Calculated properties

HSE predicts that RbMgP (space group P4/nmm) has a net magnetic moment of 0.00 μB/atom. HSEsol predicts that Al$_{31}$Bi$_{2}$Sb$_{15}$As$_{16}$ (space group C2) has a net magnetic moment of 0.00 μB/atom. r²SCAN predicts that RhGeTe (space group Pbca) has a volume of 19.9 Å³/atom. rev-vdW-DF2 gives MgAl$_{2}$Te$_{4}$ (space group R$\bar{3}$m) a formation energy of -0.54 eV/atom. derived from HSE06, and from the study of doping limits (r2SCAN, against HSE06's band edges) gives Cu$_{2}$Ga$_{3}$Al$_{3}$TeS$_{9}$ (space group P1) a span between the two doping limits of 0.63 eV. r²SCAN gives LiMgB$_{3}$C$_{3}$ (space group R$\bar{3}$c) a volume of 8.8 Å³/atom. GGA-PBEsol gives the (21$\bar{3}$1) Zr$_{2}$VAl$_{3}$ surface (space group R$\bar{3}$m) a surface energy of 2.05 J/m2. r²SCAN gives Fe2Co2Al7 (space group C2/m) a net magnetic moment of 0.46 μB/atom. r2SCAN+U gives Ni$_{5}$O$_{8}$ (space group P3$_{1}$21) a shear modulus of 73 GPa and a Young's modulus of 190 GPa. RPBE against the same mixture relaxed again gives Zn$_{47}$Cr$_{15}$Zr$_{2}$N$_{64}$ (space group Cm) (compare: mixture) an energy in RPBE above the mixture of its competing phases of 15 meV per atom. r2SCAN+rVV10 predicts that Cs$_{2}$AuH$_{2}$ (space group P2$_{1}$/m) has a volume of 30.8 Å³/atom. r²SCAN predicts that Hf$_{3}$TaWSi$_{3}$N (space group P$\bar{3}$1m) has a volume of 15.0 Å³/atom.